According to PBEsol, intermetallic Mg2Co2Pb in P4/mbm has an elastic constant C13 of 55.00 GPa, an elastic constant C33 of 106.1 GPa, an elastic constant C44 of 43.30 GPa, a largest spin moment on one atom of 0.589 μB, a Poisson's ratio (Hill average) of 0.333 and a longitudinal speed of sound in a polycrystal of 4.205 km/s.
At the r2SCAN+rVV10 level, ScSb3Se6 in R-3m (ordered R3m structure with 0% unlike-atom pairs) shows a volume of 26.5 Å³/atom.
At the HSE06 level, lutetium scandium antimonide (LuScSb) in I4/mmm shows a calculated band gap of 0.00 eV.
According to r2SCAN, Cu3NbS3Se in R3m has a formation energy of -0.71 eV/atom.
According to HSE12s+SOC, CaIn in Pm-3m (on the lattice of CaLi) (remark: doubtful) has a Poisson's ratio (Hill average) of 0.168.
At the PBEsol level, SrLa2NbO6 in R-3 shows a volume of 15.1 Å³/atom.
At the v2-sregTM level, MnSn2 in I4/mcm (+0.8% uniaxial strain along [001]) shows a magnetic moment of 0.72 μB/atom.
At the r2SCAN level, francium silver bromide (Fr2AgBr6) in Fm-3m shows a density of states within about 0.2 eV of the Fermi level of 0.441 states/eV per atom.